Simulation summary

LDA predicts that the (100) face of MgZr2TiBi2 [#71] (6.3 Å thin film) (remark: doubtful: it includes the strain energy of another functional's geometry) has a surface energy of 1.25 J/m2. PBE+D3(BJ) predicts that Pb substituting for In in InGa3Se3S [P3m1] (under +2% of biaxial strain in the (0001) plane (on the ordered crystal's own axes), 1 in 4) has a substitution energy of 1.38 eV.